compound & method & remark & result \\
\hline
Co$_{3}$Os/a-HfSiO$_{4}$ interface & DFT (r2SCAN) & a learned potential made the glass & metal work function after separation from the dielectric 4.381 eV; unrelaxed work of separation 1.141 J/m² \\
crystalline Al/a-HfSiO$_{4}$ interface, interfacial oxygen 4.5 nm⁻² & DFT (r2SCAN) & a learned potential made the glass & metal work function after separation from the dielectric 4.155 eV; unrelaxed work of separation 1.951 J/m² \\
crystalline HfN on amorphous HfO2 with 4.5 O/nm² between them & DFT (r2SCAN) & a learned potential made the glass & metal work function after separation from the dielectric 5.588 eV \\
crystalline CdW/a-Al$_{2}$O$_{3}$ interface, interfacial oxygen 7 nm⁻² & DFT (r2SCAN) & a learned potential made the glass & metal work function after separation from the dielectric 4.881 eV; unrelaxed work of separation 1.933 J/m² \\
crystalline TiC/a-Al$_{2}$O$_{3}$ interface, interfacial oxygen 7 nm⁻² & DFT (r2SCAN) & a learned potential made the glass & metal work function after separation from the dielectric 5.039 eV \\
crystalline NbSc/a-Al$_{2}$O$_{3}$ interface, interfacial oxygen 4.5 nm⁻² & DFT (r2SCAN) & a learned potential made the glass & metal work function after separation from the dielectric 3.070 eV; unrelaxed work of separation 3.111 J/m² \\
largely disordered PbTi/a-ZrO$_{2}$ interface, interfacial oxygen 2 nm⁻² & DFT (r2SCAN) & a learned potential made the glass & metal work function after separation from the dielectric 3.946 eV; unrelaxed work of separation 2.687 J/m² \\
largely disordered PbSc/a-Al$_{2}$O$_{3}$ interface, interfacial oxygen 4.5 nm⁻² & DFT (r2SCAN) & a learned potential made the glass & metal work function after separation from the dielectric 3.830 eV \\
Ga$_{3}$Si/a-HfSiO$_{4}$ interface & DFT (r2SCAN) & a learned potential made the glass & metal work function after separation from the dielectric 4.173 eV; unrelaxed work of separation 0.634 J/m² \\
crystalline AgMo/a-HfO$_{2}$ interface, interfacial oxygen 4.5 nm⁻² & DFT (r2SCAN) & a learned potential made the glass & metal work function after separation from the dielectric 4.889 eV; unrelaxed work of separation 2.031 J/m² \\
Nb$_{3}$Ta/a-Al$_{2}$O$_{3}$ interface & DFT (r2SCAN) & a learned potential made the glass & metal work function after separation from the dielectric 3.773 eV; unrelaxed work of separation 2.799 J/m² \\
largely disordered NiTa on amorphous Al2O3 & DFT (r2SCAN) & a learned potential made the glass & metal work function after separation from the dielectric 4.084 eV; unrelaxed work of separation 3.141 J/m² \\
crystalline NbAlN$_{2}$/a-HfO$_{2}$ interface, interfacial oxygen 7 nm⁻² & DFT (r2SCAN) & a learned potential made the glass & metal work function after separation from the dielectric 6.011 eV \\
Ir$_{3}$Mo/a-HfSiO$_{4}$ interface & DFT (r2SCAN) & a learned potential made the glass & metal work function after separation from the dielectric 4.675 eV; unrelaxed work of separation 1.352 J/m² \\
crystalline HfZrN2 on amorphous ZrO2 & DFT (r2SCAN) & a learned potential made the glass & metal work function after separation from the dielectric 2.466 eV; unrelaxed work of separation 2.785 J/m² \\
CrTa/a-ZrO$_{2}$ interface & DFT (r2SCAN) & a learned potential made the glass & metal work function after separation from the dielectric 4.078 eV; unrelaxed work of separation 3.514 J/m² \\
crystalline TaZr/a-ZrO$_{2}$ interface, interfacial oxygen 4.5 nm⁻² & DFT (r2SCAN) & a learned potential made the glass & metal work function after separation from the dielectric 3.739 eV; unrelaxed work of separation 3.828 J/m² \\
GaPt/a-ZrO$_{2}$ interface & DFT (r2SCAN) & a learned potential made the glass & metal work function after separation from the dielectric 4.473 eV; unrelaxed work of separation 1.314 J/m² \\
crystalline W3Cr on amorphous Al2O3 with 4.5 O/nm² between them & DFT (r2SCAN) & a learned potential made the glass & metal work function after separation from the dielectric 5.154 eV; unrelaxed work of separation 2.026 J/m² \\
crystalline TiWC$_{2}$/a-HfO$_{2}$ interface, interfacial oxygen 7 nm⁻² & DFT (r2SCAN) & a learned potential made the glass & metal work function after separation from the dielectric 5.401 eV \\
crystalline MoWN$_{2}$/a-HfO$_{2}$ interface & DFT (r2SCAN) & a learned potential made the glass & metal work function after separation from the dielectric 4.782 eV; unrelaxed work of separation 2.670 J/m² \\
largely disordered Ni$_{3}$Tl/a-HfO$_{2}$ interface, interfacial oxygen 2 nm⁻² & DFT (r2SCAN) & a learned potential made the glass & metal work function after separation from the dielectric 4.508 eV; unrelaxed work of separation 1.627 J/m² \\
largely disordered CaOs/a-HfO$_{2}$ interface & DFT (r2SCAN) & a learned potential made the glass & metal work function after separation from the dielectric 2.771 eV; unrelaxed work of separation 3.738 J/m² \\
crystalline AlTa/a-ZrO$_{2}$ interface, interfacial oxygen 7 nm⁻² & DFT (r2SCAN) & a learned potential made the glass & metal work function after separation from the dielectric 4.547 eV; unrelaxed work of separation 2.647 J/m² \\